DFT-r2SCAN gives Sr4Pd2Au (R-3m) a heat of formation of -0.6 eV atom⁻¹.

r2SCAN+rVV10 gives HfTi2SiC4 (P3m1) (remark: doubtful: it includes the strain energy of another functional's geometry) a heat of formation of -0.3 eV atom⁻¹.

PET-MAD-S 1.6 (machine-learned potential) predicts that monoclinic SnPtPd3Zr4GeSi2 (Cm, #8) has a heat of formation of -0.9 eV atom⁻¹.

MACE-MPA-0 (machine-learned potential) gives orthorhombic RuCaO3 (Pnma, #62) a heat of formation of -2.0 eV atom⁻¹.

DFT-r2SCAN predicts that monoclinic IrCo2AlY2 (C2/m, #12) has a heat of formation of -0.5 eV atom⁻¹.

DFT-r2SCAN gives tetragonal ZrGeO4 (I41/amd, #141) a heat of formation of -2.8 eV atom⁻¹.

MACE-MPA-0+D3(BJ) (machine-learned potential) predicts that rhombohedral InScO3 (R-3, #148) has a heat of formation of -2.7 eV atom⁻¹.

DFT-r2SCAN gives tetragonal GaFe4Ti5 (P4/mmm, #123) a heat of formation of -0.3 eV atom⁻¹.

optB88-vdW gives rhombohedral ordered HgSe0.5Te0.5 (R3m, #160) a heat of formation of -0.1 eV atom⁻¹.

DFT-HSE06 gives tetragonal ordered CdSe0.5Te0.5 (I-42d, #122) a heat of formation of -0.7 eV atom⁻¹.

DFT-r2SCAN predicts that tetragonal ordered In0.8Al0.2N (I-4m2, #119) has a heat of formation of -0.3 eV atom⁻¹.

mBEEF predicts that tetragonal Cr5V4 (I4/mmm, #139) (remark: doubtful: it includes the strain energy of another functional's geometry) has a heat of formation of 0.1 eV atom⁻¹.

MACE-MPA-0 (machine-learned potential) gives monoclinic Sn3Pb2SrSe9 (C2, #5) (remark: doubtful: it relaxed to a cell whose proportions differ from the given one's by over 8%) a heat of formation of -0.5 eV atom⁻¹.

MACE-MPA-0 (machine-learned potential) predicts that tetragonal Cu2Ni12PtAl (I4/mmm, #139) has a heat of formation of -0.1 eV atom⁻¹.

PET-OMAD-S (machine-learned potential) predicts that monoclinic InTl3Te2 (Cm, #8) has a heat of formation of -0.2 eV atom⁻¹.

DFT-PBEsol predicts that rhombohedral LaY6SbO12 (R-3, #148) has a heat of formation of -3.3 eV atom⁻¹.

DFT-HSE06 gives tetragonal AgPdZr (I4mm, #107) (remark: doubtful: it includes the strain energy of another functional's geometry) a heat of formation of -0.5 eV atom⁻¹.

GAM gives tetragonal Zn4Pt2Sr (P42/mnm, #136) (remark: doubtful: it includes the strain energy of another functional's geometry) a heat of formation of -0.3 eV atom⁻¹.

DFT-r2SCAN gives hexagonal Hg2U (P6/mmm, #191) (remark: doubtful: it includes the strain energy of another functional's geometry) a heat of formation of -0.1 eV atom⁻¹. As measured, it has a formation enthalpy of -3.9 kcal/mol.

DFT-PBEsol predicts that tetragonal Bi5AuCa8 (I-4, #82) has a heat of formation of -0.9 eV atom⁻¹.

rVV10 gives a 2D slab of orthorhombic AlInS3 (Cmc21, #36) (1 layer thick) a heat of formation of -0.9 eV atom⁻¹.

r2SCAN+SOC predicts that rhombohedral VWZr2C4 (R3m, #160) (remark: doubtful: it includes the strain energy of another functional's geometry) has a heat of formation of -0.6 eV atom⁻¹.

DFT-HSE06 gives tetragonal TaSc8 (I4/mmm, #139) (remark: doubtful: it includes the strain energy of another functional's geometry) a heat of formation of 0.1 eV atom⁻¹.

OFR2 gives K3HSe2O8 (C2/m) a heat of formation of -1.3 eV atom⁻¹.